Within r²SCAN+rVV10, a single Cl adatom on bare ZrN(100) (remark: the program warned about an electronic state) is found to have a nearest-neighbor Zr distance at the lowest-energy site of 2.49 Å, an elevation above the unadsorbed surface's outermost atom at the energetically lowest site of 2.56 Å, a Bader charge at the most stable site of -0.76 e and an absolute Hirshfeld spin moment of the adatom at its most stable site of 0.00 μB.